DFT results

## Ca2NiO3F in P4/nmm
LDA results
density of states within about 0.4 eV of the Fermi level: 0.325 states/eV per atom
spin polarisation near the Fermi level: 7.14 %
largest spin moment on one atom: 0.604 μB

## trigonal B$_4$In$_2$PSb$_5$ in P3m1, +1.5% biaxial strain in the (0001) plane
HLE17 results
density of states within about 0.4 eV of the Fermi level: 0.342 states/eV per atom

## trigonal CGe$_3$Si$_2$ in P3m1, +3% uniaxial strain along [0001]
rSCAN results
density of states within about 0.4 eV of the Fermi level: 0.134 states/eV per atom

## orthorhombic Au$_6$Bi$_3$SbSn$_2$ in Amm2, -0.8% uniaxial strain along [001]
r2SCAN results
density of states within about 0.4 eV of the Fermi level: 0.423 states/eV per atom
energy relative to the unstrained cell: 0.698 meV/atom
uniaxial stress, positive in tension: -1.065 GPa

## orthorhombic Co$_6$GeMn$_5$ in Immm
PBEsol results
density of states within about 0.4 eV of the Fermi level: 0.655 states/eV per atom
spin polarisation near the Fermi level: 77.29 %
shear modulus (Hill average): 114.7 GPa
Young's modulus (Hill average): 294.1 GPa
largest spin moment on one atom: 2.792 μB
Poisson's ratio (Hill average): 0.282

## CoNi4Ru2Si4 in P3m1, on the lattice of CoNi4Ru2Ge4
r2SCAN results
density of states within about 0.4 eV of the Fermi level: 0.768 states/eV per atom

## Sr2CaMgCu4As4 in C2/m, on the lattice of Sr2CaMgCu4P4
BEEF-vdW results
density of states within about 0.4 eV of the Fermi level: 0.144 states/eV per atom

## trigonal Se$_3$Te$_5$Ti$_3$V in P3m1
LDA results
density of states within about 0.4 eV of the Fermi level: 0.675 states/eV per atom
spin polarisation near the Fermi level: -3.33 %
largest spin moment on one atom: 0.877 μB

## hexagonal Ge$_6$HfNi$_6$ in P6/mmm, +0.75% biaxial strain in the (0001) plane
PBEsol results
density of states within about 0.4 eV of the Fermi level: 0.579 states/eV per atom
energy relative to the unstrained cell: 1.349 meV/atom
mean in-plane stress, positive in tension: 2.307 GPa

## tetragonal N$_6$Sr$_3$W$_2$ in I4/mmm, on the lattice of Ca3W2N6
TASK results
density of states within about 0.4 eV of the Fermi level: 0.069 states/eV per atom

## In6GaN2Sb5 in R3m
PBEsol results
density of states within about 0.4 eV of the Fermi level: 0.183 states/eV per atom

## tetragonal AlCdRh$_4$TiZn in P4mm, +1% uniaxial strain along [001]
PBEsol results
density of states within about 0.4 eV of the Fermi level: 0.289 states/eV per atom
energy relative to the unstrained cell: 0.596 meV/atom
uniaxial stress, positive in tension: 1.527 GPa

## orthorhombic Al$_5$NbTi$_6$ in Cmmm, +2.4% biaxial strain in the (010) plane, other dimensions held
PBEsol results
remark: doubtful: the average over energy may be far from the value at the Fermi level itself, and can even change the other way
density of states within about 0.4 eV of the Fermi level: 0.927 states/eV per atom

## orthorhombic As$_2$GeZn in Ama2
r2SCAN results
density of states within about 0.4 eV of the Fermi level: 0.086 states/eV per atom
energy relative to the I-42d order: 39.37 meV/atom

## monoclinic Co$_2$MoNi$_7$W$_2$ in C2/m
r2SCAN+SOC results
density of states within about 0.4 eV of the Fermi level: 0.921 states/eV per atom

## tetragonal Al$_8$Ni$_3$Rh$_3$Ru$_2$ in P4/mmm
PBEsol results
density of states within about 0.4 eV of the Fermi level: 0.348 states/eV per atom
shear modulus (Hill average): 100.1 GPa
Young's modulus (Hill average): 257.4 GPa
elastic constant C11: 350.8 GPa
elastic constant C12: 98.97 GPa
elastic constant C13: 145.7 GPa

## monoclinic HfSe$_8$TiZr$_2$ in C2, on the lattice of HfTiZr2S8
HLE17 results
density of states within about 0.4 eV of the Fermi level: 0.201 states/eV per atom

## Co5Al4Ge in P4/mmm, spins alternating (110) planes
PBEsol results
density of states within about 0.4 eV of the Fermi level: 0.632 states/eV per atom
largest spin moment on one atom: 0.000 μB
energy relative to the ferromagnetic start: 6.01 meV per Co atom

## tetragonal BaO$_9$W$_7$ in P4/mmm, on the lattice of BaNb7O9
HSE06 results
density of states within about 0.4 eV of the Fermi level: 0.464 states/eV per atom

## ScNi2Si3 in I4/mmm
HSE06 results
density of states within about 0.4 eV of the Fermi level: 0.325 states/eV per atom

## trigonal As$_2$HfPb$_2$Zr$_3$ in P3m1
LDA results
density of states within about 0.4 eV of the Fermi level: 0.687 states/eV per atom

## orthorhombic Ga$_2$GeIn$_2$Se$_6$Sn in Amm2, +0.75% biaxial strain in the (001) plane
PBEsol results
density of states within about 0.4 eV of the Fermi level: 0.390 states/eV per atom
energy relative to the unstrained cell: 0.960 meV/atom
mean in-plane stress, positive in tension: 0.784 GPa

## orthorhombic Ir$_3$MnNb$_2$ in Cmmm, spins parallel
LDA results
density of states within about 0.4 eV of the Fermi level: 0.685 states/eV per atom
spin polarisation near the Fermi level: -7.76 %
largest spin moment on one atom: 0.745 μB

## Re3Pb in P4mm, on the lattice of Mn3Pb
mBEEF results
density of states within about 0.4 eV of the Fermi level: 0.770 states/eV per atom